Computed values

| formula | symmetry | case | theory | result |
|---|---|---|---|---|
| gadolinium iridium oxide (Gd<sub>6</sub>IrO<sub>12</sub>) | R-3 | V<sub>O</sub><sup>0</sup> defect, 18f (0.03, 0.22, 0.4), under oxygen-rich growth conditions | r2SCAN meta-GGA | formation energy before geometry optimization 4.94 eV |
| InAg<sub>2</sub>BSe<sub>4</sub> | I-4 | V<sub>Se</sub><sup>0</sup> defect, Se-rich regime | r2SCAN meta-GGA | formation energy before geometry optimization 3.69 eV; Δμ<sub>tot</sub> 0.0 Bohr magnetons |
| europium cadmium phosphide (EuCd<sub>2</sub>P<sub>2</sub>) | P-3m1 | V<sub>P</sub><sup>0</sup> defect, P-rich regime | r2SCAN meta-GGA | formation energy before geometry optimization 2.90 eV; Δμ<sub>tot</sub> 0.8 Bohr magnetons |
| catangasite (TaGa<sub>3</sub>Ca<sub>3</sub>Si<sub>2</sub>O<sub>14</sub>) | - | V<sub>Ta</sub><sup>0</sup> defect, Ta-rich regime | r2SCAN meta-GGA | formation energy before geometry optimization 19.11 eV; Δμ<sub>tot</sub> 1 Bohr magnetons |
| scandium telluride (Sc<sub>9</sub>Te<sub>2</sub>) | Cmc2<sub>1</sub> | V<sub>Sc</sub><sup>0</sup> defect, 4a site (0, 0.18, 0.37), Sc-rich conditions | r2SCAN meta-GGA | formation energy before geometry optimization 1.78 eV; Δμ<sub>tot</sub> 1.2 Bohr magnetons |
| MgCN<sub>2</sub> | R-3m | V<sub>Mg</sub><sup>0</sup> defect, Mg-rich regime | r2SCAN meta-GGA | formation energy before geometry optimization 8.19 eV |
| Y4SiSe3 | I4/mmm | neutral Se vacancy, site 2b at 0 0 0.5, Se-rich | r2SCAN meta-GGA | formation energy before geometry optimization 4.55 eV |
| RuIrO4 | I41md | neutral Ru vacancy, Ru-rich | r2SCAN meta-GGA | formation energy before geometry optimization 6.17 eV; Δμ<sub>tot</sub> 2.5 Bohr magnetons |
| Ca<sub>5</sub>Ge<sub>2</sub>N<sub>6</sub> | C2/m | V<sub>N</sub><sup>0</sup> defect, 4i site at (0.35, 0, 0.08), N-rich conditions | r2SCAN meta-GGA | formation energy before geometry optimization 2.68 eV; Δμ<sub>tot</sub> 1 Bohr magnetons |
| Y3ZnN | Pnma | neutral Y vacancy, site 8d at 0.24 0.04 0.74, Y-rich | r2SCAN meta-GGA | formation energy before geometry optimization 3.67 eV |
| calcium iron iridium silicide (CaFeIrSi<sub>2</sub>) | I-4m2 | V<sub>Fe</sub><sup>0</sup> defect, Fe-rich regime | r2SCAN meta-GGA | formation energy before geometry optimization 1.41 eV; Δμ<sub>tot</sub> 3.2 Bohr magnetons |
| monoclinic BiBaO<sub>3</sub> | C2/m | V<sub>O</sub><sup>0</sup> defect, 4i site at (0.26, 0, 0.19), O-rich conditions | r2SCAN meta-GGA | formation energy before geometry optimization 2.73 eV; Δμ<sub>tot</sub> 0.0 Bohr magnetons |
| AlZr<sub>3</sub>C<sub>2</sub> MAX phase | - | V<sub>Al</sub><sup>0</sup> defect, Al-rich regime | r2SCAN meta-GGA | formation energy before geometry optimization 2.63 eV; Δμ<sub>tot</sub> 0.0 Bohr magnetons |
| zinc indium gallium oxide (ZnInGaO<sub>4</sub>) | R3m | V<sub>In</sub><sup>0</sup> defect, In-rich regime | r2SCAN meta-GGA | formation energy before geometry optimization 11.07 eV |
| BaPtAs | P213 | neutral Ba vacancy, Ba-rich | r2SCAN+rVV10 | formation energy before geometry optimization 3.64 eV; Δμ<sub>tot</sub> 0.0 Bohr magnetons |
| Bi3SbS6 | P21/m | neutral S vacancy, site 2e at 0.23 0.25 0.26, S-rich | r2SCAN+rVV10 | formation energy before geometry optimization 1.92 eV; Δμ<sub>tot</sub> 0.0 Bohr magnetons |